Simulation summary

## amorphous InGaZnO4 generated with a cooling rate of 270 K/ps, O atom (bonded to 1 In, 1 Ga and 1 Zn; 2.74 Å from the defect) at an O vacancy holding one H (charge +1; as H on metal; the missing O was bonded to 2 In, 1 Ga and 1 Zn; nearest metals Ga at 1.8 Å, In at 2.2 Å, In at 2.3 Å, Zn at 2.4 Å and In at 3.6 Å)
LAK on r²SCAN geometries results
remark: such values missed their lab check; a learned potential made the glass; the sign means little, as η is near 1
¹⁷O C_Q: -2.36 MHz